Computed values

Compound	Case	Functional	Remark	ΔG of the product complex vs. separated reactants (25 °C) [kJ/mol]
aqueous cleavage of the Ti-N bond of Ti(OH)3-NHTi(OH)3 (a cluster model of the oxidised surface of a nitride of Ti) by oxalic acid	plus 3 explicit H2O, etchant conc. 1 M, route beginning with attachment of the incoming group to the metal	ωB97M-V/SMD//B3LYP-D4	this method missed its lab check; includes the metal's uptake of water; the metal may hold too few waters; forms with a further bridge, which can be much lower, were left out	-165.5
attack of H3PO4(aq) that breaks the Si–N bond of SiF3-NHSi(NH2)3 (a cluster representing silicon nitride)	1 M etchant, 3 more waters treated explicitly, associative channel	PBE0-D3(BJ)/SMD//B3LYP-D4	this method missed its lab check	-61.1
HF-induced Ti–O bond scission in Ti(OH)3-OSi(OH)3 (a cluster representing titanium silicate) in water	plus 3 explicit H2O, etchant conc. 1 M, route beginning with attachment of the incoming group to the metal	LC-ωPBE-D3(BJ)/SMD//B3LYP-D4	this method missed its lab check; includes the metal's uptake of water; the metal may hold too few waters; forms with a further bridge, which can be much lower, were left out	-8.5
the aqueous cleavage of the Si-Si bond of SiF3-SiH2OH (a cluster model of silicon) by water	3 further explicit waters, in pure water, associative path	r²SCAN-D4/SMD//B3LYP-D4	this method missed its lab check	-120.4
Si-Si bond cleavage in Si(OH)3-SiH(SiH3)2 (a cluster model of silicon) by F⁻ in aqueous solution	1 M etchant, 3 more waters treated explicitly, associative channel	PBE0-D3(BJ)/SMD//B3LYP-D4	this method missed its lab check	-56.0
Si–O bond cleavage in the borosilicate glass cluster model Si(OH)3–OB(OH)3⁻ by aqueous H2F3⁻	1 M etchant, 3 more waters treated explicitly, associative channel	LC-ωPBE-D3(BJ)/SMD//B3LYP-D4	this method missed its lab check; continuum solvation is poor at so high a charge	-2.0
HF2⁻-induced splitting of GaCl2(H2O)-NHGa(OH)2(H2O) (GaN model cluster) at its Ga–N bond under aqueous conditions	plus 3 explicit H2O, etchant conc. 1 M, route beginning with attachment of the incoming group to the metal	ωB97M-V/C-PCM//B3LYP-D4	this method missed its lab check; includes the metal's uptake of water; the metal may hold too few waters; forms with a further bridge, which can be much lower, were left out	-50.9
aqueous cleavage of the Si-Si bond of SiH3-SiH3 (a cluster model of silicon) by water	in neat water with 6 additional explicit waters, associative route	ωB97M-V/SMD//B3LYP-D4	this method missed its lab check	-54.7
aqueous cleavage of the Si-O bond of Si(OH)3-OB(OH)3⁻ (a cluster model of borosilicate glass) by H3PO4 with H3O⁺	explicit solvation by 3 extra waters, 1 molar etchant in preassociated form, associative channel	r²SCAN-D4/SMD//B3LYP-D4	this method missed its lab check	-33.3
aqueous cleavage of the Si-Ge bond of Si(OH)2-Ge on an edge of a ten-atom cage cut from silicon and capped with H, as on a (100) face, with Si elsewhere (a cluster model of SiGe) by water	in neat water with 3 additional explicit waters, associative route	PBE0-D3(BJ)/SMD//B3LYP-D4	this method missed its lab check	-37.7
the aqueous cleavage of the Ge-Ge bond of Ge(OH)F2-GeH3 (a cluster model of germanium) by OH⁻	3 further explicit waters, etchant at 1 mol/L, associative path	ωB97M-V/SMD//B3LYP-D4	this method missed its lab check	-63.0
aqueous cleavage of the Si-N bond of SiH(OH)2-NHSiH3 (a cluster model of silicon nitride) by the HO2⁻ anion with its O-O bond intact	1 M etchant, 3 more waters treated explicitly, associative channel	PBE0-D3(BJ)/SMD//B3LYP-D4	this method missed its lab check	-29.2
aqueous wet-etch step in which two HF together break the In-O bond of the In2O3 model In(OH)2(H2O)-OIn(OH)2(H2O)	via initial addition of the incoming ligand to the metal, 1 M etchant as a preformed complex, 3 added explicit waters	ωB97M-V/SMD//B3LYP-D4	this method missed its lab check; includes the metal's uptake of water; the metal may hold too few waters; forms with a further bridge, which can be much lower, were left out	-98.0
HF2⁻-induced splitting of Si(OSiH3)(OH)2-OSiH3 (SiO2 model cluster) at its Si–O bond under aqueous conditions	1 M etchant, 4 more waters treated explicitly, associative channel	LC-ωPBE-D3(BJ)/SMD//B3LYP-D4	this method missed its lab check	23.9
Si–O bond scission in aqueous SiF3-OSi(OH)F2, a molecular model of SiO2, by H2O with the aid of H3PO4	1 M etchant, 3 more waters treated explicitly, associative channel	ωB97M-V/C-PCM//B3LYP-D4	this method missed its lab check	22.3
aqueous cleavage of the Si-N bond of SiCl(OH)2-NHSiH3 (a cluster model of nitride with leftover Cl) by OH⁻ with N(CH3)4⁺	explicit solvation by 3 extra waters, 1 molar etchant in preassociated form, associative channel	PBE0-D3(BJ)/SMD//B3LYP-D4	this method missed its lab check	-60.2